wolframite-type O₄ScTa was studied in DFT-HSE06, where its calculated energy gap equals 5.83 eV.